{"compound": "In14AlSb3As12", "space_group": "P1", "system": "(2 3 -1)-oriented surface", "method": "r2SCAN meta-GGA", "γ_surf [J/m^2]": 0.55}
{"compound": "BaSr3Ga2Nb2O12", "space_group": "P42/mcm", "system": "(100) surface", "method": "r2SCAN meta-GGA", "γ_surf [J/m^2]": 1.21}
{"compound": "CsCl-type PdBe", "system": "(2 1 0)-oriented surface", "method": "r2SCAN meta-GGA", "γ_surf [J/m^2]": 1.91}
{"compound": "CaFe4P2", "space_group": "P42/mnm", "system": "(2 1 1)-oriented surface", "method": "r2SCAN meta-GGA", "γ_surf [J/m^2]": 1.42}
{"compound": "Hf2Ru5Ga2", "space_group": "P3m1", "system": "(01-13)-oriented surface", "method": "r2SCAN meta-GGA", "γ_surf [J/m^2]": 2.17}
{"compound": "Y2CO", "space_group": "I41/amd", "system": "(1 0 5)-oriented surface", "method": "r2SCAN meta-GGA", "γ_surf [J/m^2]": 1.37}
{"compound": "Ba2CaB2N4", "space_group": "P21/c", "system": "(0 1 1)-oriented surface", "method": "r2SCAN+rVV10", "remark": "may be polar", "γ_surf [J/m^2]": 0.99}
{"compound": "Ba16TiOsW6O40", "space_group": "P1", "system": "(11-3) surface", "method": "r2SCAN meta-GGA", "remark": "may be polar", "γ_surf [J/m^2]": 0.64}
{"compound": "ScHfSi2", "space_group": "Amm2", "system": "(001) surface", "method": "r2SCAN meta-GGA", "γ_surf [J/m^2]": 1.68}
{"compound": "LaMn2Ni3", "space_group": "Cmmm", "system": "(0 4 1)-oriented surface", "method": "r2SCAN meta-GGA", "γ_surf [J/m^2]": 1.56}
{"compound": "V3WRe5Al", "space_group": "I4/mmm", "system": "(112) surface", "method": "DFT-LDA", "γ_surf [J/m^2]": 3.89}
{"compound": "TiPd4Zn3", "space_group": "P21/m", "system": "(1 2 -2)-oriented surface", "method": "r2SCAN meta-GGA", "γ_surf [J/m^2]": 1.42}